CuBi3 [P-3] by r2SCAN+rVV10 => calculated electronic band gap 0.00 eV
ScBi3As4 [C2] by r2SCAN+rVV10 => calculated electronic band gap 0.00 eV
Cs2Mg3H8 [C2/m] by HSE => calculated electronic band gap 3.75 eV
SrAu4S3 [C2/m] by r²SCAN => calculated electronic band gap 2.15 eV
BaLa3Y2ScHfO12 [P1] by r²SCAN => calculated electronic band gap 4.74 eV
FrNdCdPo2Te [Cmcm] by HSE (remark: 4f levels left out) => calculated electronic band gap 1.75 eV
V2RuSi6 [Cccm] by r²SCAN => calculated electronic band gap 0.13 eV
ZrCuIn [F-43m] by HSE => calculated electronic band gap 0.00 eV
AlCrGeSe5 [Cm] by r2SCAN+rVV10 => calculated electronic band gap 0.71 eV
Cu3ZrO5 [P-1] by r²SCAN => calculated electronic band gap 0.88 eV
CO2 (carbon dioxide) [P42/mnm] by HSE => calculated electronic band gap 8.41 eV
Cu7ZnO6 [C2/m] by r2SCAN+U => calculated electronic band gap 1.30 eV
FeInMoO6 [P21] by HSE => calculated electronic band gap 2.89 eV
Cu5AlSi [P21/m] by r²SCAN => calculated electronic band gap 0.00 eV
Bi2CuCoO6 [Cm] by r2SCAN+U+rVV10 => calculated electronic band gap 0.76 eV
MgIr2Zn5 [Amm2] by HSE => calculated electronic band gap 0.00 eV
GaBN2 [Pm] by r²SCAN => calculated electronic band gap 1.74 eV
ZnMoO4 (zinc molybdenum oxide) [P63mc] by HSE => calculated electronic band gap 6.05 eV; vs expt.: ZnMoO4 (wolframite, P2/c): band gap = 3.22 eV
Ca2GaSnN3 [P21/m] by HSE => calculated electronic band gap 1.83 eV
Ac2NI3 [C2/m] by HSE => calculated electronic band gap 2.14 eV
K3BiCd2O6 [C2/m] by HSE => calculated electronic band gap 2.60 eV
CeReRuB6 [Imm2] by r²SCAN => calculated electronic band gap 0.00 eV
W3Se5S5 [P21] by r2SCAN+rVV10 => calculated electronic band gap 1.10 eV
ZrSi6 [Cmcm] by r²SCAN => calculated electronic band gap 0.00 eV
Sr9Ga20O34Cl10 [P-3] by r2SCANh => calculated electronic band gap 4.05 eV
NaCaYTe3 [P3m1] by HSE => calculated electronic band gap 1.61 eV
FeVO3 [R32] by HSE => calculated electronic band gap 1.99 eV
BiMnRhSe4 [P21/c] by r2SCAN+rVV10 => calculated electronic band gap 0.43 eV
Ag2InSbO6 [C2/c] by r2SCAN+rVV10 => calculated electronic band gap 0.00 eV
Fe2ZrS7 [Amm2] by r2SCAN+rVV10 => calculated electronic band gap 0.36 eV
Ti2SeS2 [C2/c] by HSE06+D3 => calculated electronic band gap 0.78 eV
CuZn2FeTe4 [I-42m] by HSE => calculated electronic band gap 0.79 eV